Calculated properties

r2SCAN+rVV10 shifted to the HSE06 gap gives C5H13Cl3N2Zn (P21, No. 4) a refractive index at 589 nm for light polarized along b of 1.62, a n(589 nm) at 36° from c of 1.65 and a refractive index for 589 nm light polarised at an angle of 51° to the a-axis of 1.66.
r2SCAN+U shifted to the HSE06 gap predicts that SrMo3O6(PO4)2 (P21/m, No. 11) has a refractive index at 589 nm for light polarized along b of 1.99, a refractive index for 589 nm light polarised at an angle of 41° to the a-axis of 2.08 and a n(589 nm) at 19° from c of 2.19.
r2SCAN+rVV10 shifted to the HSE06 gap gives C18H24Br4I2S8 (C2/m, No. 12) a refractive index for 589 nm light polarised at an angle of 39° to the a-axis of 1.73, a refractive index at 589 nm for light polarized along b of 2.07 and a n(589 nm) at 47° from c of 2.10.
r2SCAN+rVV10 shifted to the HSE06 gap predicts that C18H20CdN6O8 (P-1, No. 2) has a 589 nm refractive index along an indicatrix axis inclined at 11° to b of 1.54, a refractive index for 589 nm light polarised at an angle of 25° to the a-axis of 1.91 and a n(589 nm) at 25° from c of 2.10.
r2SCAN+rVV10 shifted to the HSE06 gap gives C4H10HgS2 (C2/c, No. 15) a refractive index at 589 nm for light polarized along b of 1.86, a refractive index for 589 nm light polarised at an angle of 40° to the a-axis of 1.94 and a n(589 nm) at 35° from c of 2.13.
r2SCAN+rVV10 shifted to the HSE06 gap predicts that RbTl2CuO2 (Pnnm, No. 58) has a refractive index along the a axis at 589 nm of 2.28, a refractive index at 589 nm for light polarized along b of 2.61 and a RI at 589 nm (along c) of 2.79.
r2SCAN shifted to the HSE06 gap predicts that K3YPu2O9 (P-3m1) has a n⊥c (λ = 589 nm) of 2.26 and a RI at 589 nm (along c) of 2.29.
r2SCAN shifted to the HSE06 gap predicts that LaZrSbO6 (P-31c, No. 163) has a n⊥c (λ = 589 nm) of 1.97 and a RI at 589 nm (along c) of 1.90.